Calculated properties

We ran DFT-r2SCAN on a Re$_{C}$ center in Si$_{2}$CN$_{4}$ (space group Aea2) and found that its Bader charge on Re for defect charge state q = +3 is 2.36 e, its Bader charge on Re for defect charge state q = +2 is 2.10 e, its Bader charge on Re for defect charge state q = +1 is 1.71 e, its Bader charge on Re for defect charge state q = 0 is 1.81 e, its Bader charge on Re for defect charge state q = -1 is 1.69 e and its Bader charge on Re for defect charge state q = -2 is 1.87 e.